ordered In<sub>0.2</sub>Ga<sub>0.4</sub>Al<sub>0.4</sub>P (I-4m2), -4.5% (001) biaxial strain | DFT-PBEsol | low-frequency dielectric constant: 12.1
Ni<sub>5</sub>PtFe<sub>4</sub> (C2/m) | EAM (force field) | lowest optical-branch frequency at the BZ center (negative for an imaginary mode): 75.59 1/cm
WNiSb<sub>2</sub> (P6<sub>3</sub>/mmc) | PBEsol+DMFT | largest persistent d-electron local moment in the paramagnet: 0.039 μ_B | largest instantaneous d-electron local moment: 0.947 μ_B | quasiparticle mass renormalization: 1.083
Ga<sub>2</sub>NiP<sub>3</sub> (Cm) | DFT (r2SCAN) | 589 nm reflectivity: 49.41 % | refractive index at 589 nm: 1.378 | optical constant k at λ = 589 nm: 2.289 | refractive index at 193 nm: 1.686 | optical constant k at λ = 193 nm: 2.406